Computed values

| compound | space group | case | functional | remark | theoretical E_g^dir [eV] | lab value |
|---|---|---|---|---|---|---|
| HfPtSe4 | P2/m | - | GGA-PBE | doubtful: the gap is so narrow that the bands may be crossed or inverted | 0.611 | - |
| chalcopyrite copper aluminum diselenide | No. 122 | - | HSE | - | 1.770 | band gap = 2.67 eV (chalcopyrite) |
| RbBr (rubidium bromide) | No. 221 | under biaxial strain of +2% in the (001) plane, other dimensions fixed | HSE06@PBE | - | 5.564 | unstrained RbBr (rock salt, Fm-3m): band gap = 7.2 eV (mostly low-temperature values) |
| ZrSiO4 (zirconium silicate) | No. 216 | - | GGA-PBEsol | - | 5.003 | - |